Calculated properties

Within PBEsol on HSE06 geometries, the hydrogen interstitial in germanium-I (at the measured lattice, charge 0, spin 1/2, about D3d symmetry, nucleus: Ge with 4 Ge at 2.45 Å, 6.95 Å from the atom with the most spin, mean of 6 alike) (remark: this charge is never the stable one; probably depends on the cell's size; the isotropic part lacks core polarization) is found to have an isotropic ⁷³Ge hyperfine coupling a of -6.39 MHz and an axial ⁷³Ge hyperfine coupling b (A∥ = a + 2b) of -0.03 MHz.
Within HSE06 hybrid DFT, the complex formed by a fluorine dopant on an oxygen site and a nitrogen dopant on an oxygen site in rutile germanium dioxide [P4$_2$/mnm] (charge +1, spin 1/2, about C2v symmetry, nucleus: Ge with 5 O at 1.86 to 1.88 Å and 1 N at 1.97 Å, 1.97 Å from the atom with the most spin) (remark: the isotropic part lacks core polarization) is found to have an isotropic ⁷³Ge hyperfine coupling a of 12.5 MHz and an axial ⁷³Ge hyperfine coupling b (A∥ = a + 2b) of 0.41 MHz.